DFT results

According to transition-state theory on HSE06-D3(BJ)//r²SCAN+rVV10, the reaction C3H9Si* + H2 → C3H10Si + H* at a full inhibitor layer of (diethylamino)trimethylsilane (bound by SiMe3(NEt2) + H* → SiC3H9* + C4H11N; 0.7 per nm²) on methylated a-SiO₂ (SiOCH model) with 2.8 Si-CH₃ and 1.4 OH per nm² (lateral cell area 1.45 nm², under 10 Pa of gas) (remark: r2SCAN+rVV10 missed its lab check on layers' densities and losses; one patch of a glass that a learned potential made; the slab may have a lower form) has a log10 of the net rate per site in s⁻¹, ignoring competing reactions (150 °C) of -28.1, a log10 of the net rate per site in s⁻¹, ignoring competing reactions (250 °C) of -22.2, a log10 of the net rate per site in s⁻¹, ignoring competing reactions (350 °C) of -18.2 and a log10 of the net rate per site in s⁻¹, ignoring competing reactions (450 °C) of -15.3. At the transition-state theory on r²SCAN+rVV10 level, the reaction [CHO2]* + Mo(CO)6 → [CHO2]Mo(CO)5* + CO at a full inhibitor layer of HCOOH (bound by HCOOH + NH2* → CHO2* + NH3; 4.3 per nm²), less one molecule per cell, on amorphous Si₃N₄ with surface densities of 4.3 NH₂ and 4.3 NH per nm² (lateral cell area 1.16 nm², under 10 Pa of gas) (remark: not checked against measurements; its edge-sharing tetrahedra may be unusually reactive; one patch of a glass that a learned potential made; the slab has a lower form; with estimated vibrations) shows a log10 of the net rate per site in s⁻¹, ignoring competing reactions (150 °C) of -7.3, a log10 of the net rate per site in s⁻¹, ignoring competing reactions (250 °C) of -5.8 and a log10 of the net rate per site in s⁻¹, ignoring competing reactions (350 °C) of -4.7.